First-principles data

At the PET-OMAD-S (machine-learned potential) level, TiNb2WN4 in P3m1 shows a shear modulus (Hill average) of 189.1 GPa, a Young's modulus (Hill average) of 468.8 GPa, an elastic constant C11 of 541.0 GPa, an elastic constant C12 of 161.2 GPa, an elastic constant C13 of 166.0 GPa and an elastic constant C33 of 638.8 GPa.
At the PET-OMat-S (machine-learned potential) level, Ru3HgSiGe in I4/mmm shows a shear modulus (Hill average) of 66.33 GPa, a Young's modulus (Hill average) of 177.3 GPa, an elastic constant C11 of 282.4 GPa, an elastic constant C12 of 167.6 GPa, an elastic constant C13 of 109.9 GPa and an elastic constant C33 of 292.9 GPa.
According to PET-OMAD-S (machine-learned potential), Ti3Pt2Ga in P4/mmm has a shear modulus (Hill average) of 75.27 GPa, a Young's modulus (Hill average) of 194.3 GPa, an elastic constant C11 of 250.3 GPa, an elastic constant C12 of 96.40 GPa, an elastic constant C13 of 117.2 GPa and an elastic constant C33 of 230.4 GPa.
At the MACE-MPA-0 (machine-learned potential) level, BeCd2Zn5Te8 in R3m shows a shear modulus (Hill average) of 18.13 GPa, a Young's modulus (Hill average) of 47.88 GPa, an elastic constant C11 of 72.26 GPa, an elastic constant C12 of 31.69 GPa, an elastic constant C13 of 26.82 GPa and an elastic constant C33 of 85.06 GPa.